Computed values

DFT (PBEsol) run on orthorhombic GaIn2Ca3 [Cmmm, No. 65] finished: density of states within about 0.2 eV of the Fermi level = 0.438 states/eV per atom, shear modulus (Hill average) = 21.94 GPa, Young's modulus (Hill average) = 55.54 GPa, Drude plasma energy (mean over directions) = 5.995 eV, resistivity times mean free path, ρλ (mean over directions) = 12.06 10⁻¹⁶ Ω m², Poisson's ratio (Hill average) = 0.266
rSCAN run on LaCuZn2 [R3m], on the lattice of LaPtZn2 finished: density of states within about 0.2 eV of the Fermi level = 0.723 states/eV per atom, mean Fermi velocity = 3.707 10⁵ m/s
HSEsol+SOC run on orthorhombic CoTaSi [Cmcm, No. 63] finished: density of states within about 0.2 eV of the Fermi level = 0.358 states/eV per atom
r2SCAN meta-GGA run on YSi2Ge2 [P-3m1] finished: density of states within about 0.2 eV of the Fermi level = 0.498 states/eV per atom, Drude plasma energy (mean over directions) = 6.199 eV, Drude plasma energy (in the basal plane) = 6.670 eV, Drude plasma energy (along c) = 5.129 eV, resistivity times mean free path, ρλ (mean over directions) = 10.78 10⁻¹⁶ Ω m², resistivity times mean free path, ρλ (in the basal plane) = 9.487 10⁻¹⁶ Ω m²